Al2CuN4P in P-42m
functional: HSEsol
magnetization M: 0.0 μB per atom

GeTaW6 in I4/mcm
functional: DFT-r2SCAN
magnetization M: 0.0 μB per atom

AcAlPt in P4/nmm
functional: DFT-r2SCAN
magnetization M: 0.0 μB per atom

MnNiO6Tl2 in R3
functional: r²SCAN+U
magnetization M: 0.5 μB per atom